gaseous Rh(C5Me5)(CO)2, name: dicarbonyl(pentamethylcyclopentadienyl)rhodium
functional: ωB97M-V without VV10//ωB97X-D3(BJ)
remark: not checked against measurements
electronic contribution to the mean static polarizability: 26.5 Å^3

gaseous SiH3(NMe2), name: (dimethylamino)silane
functional: ωB97M-V without VV10//ωB97X-D3(BJ)
remark: not checked against measurements
electronic contribution to the mean static polarizability: 9.46 Å^3

gaseous ScCl2(NEtMe), name: dichloro(ethylmethylamido)scandium
functional: ωB97M-V without VV10//ωB97X-D3(BJ)
remark: not checked against measurements
electronic contribution to the mean static polarizability: 16.4 Å^3

gaseous SnFBr3, name: tribromofluorotin
functional: ωB97M-V without VV10//ωB97X-D3(BJ)
remark: not checked against measurements
electronic contribution to the mean static polarizability: 15.2 Å^3

gaseous SiF2(OEt), name: ethoxodifluorosilicon
functional: ωB97M-V without VV10//ωB97X-D3(BJ)
remark: not checked against measurements
electronic contribution to the mean static polarizability: 8.45 Å^3

gaseous OEt, name: ethoxyl radical
functional: ωB97M-V without VV10//ωB97X-D3(BJ)
remark: not checked against measurements; a structure keeps a stray imaginary mode
electronic contribution to the mean static polarizability: 4.85 Å^3

gaseous Al(SiH3)3, name: tris(silyl)aluminium
functional: ωB97M-V without VV10//ωB97X-D3(BJ)
remark: not checked against measurements
electronic contribution to the mean static polarizability: 19.7 Å^3

gaseous Ga(SiH3)3, name: tris(silyl)gallium
functional: ωB97M-V without VV10//ωB97X-D3(BJ)
remark: not checked against measurements
electronic contribution to the mean static polarizability: 19.6 Å^3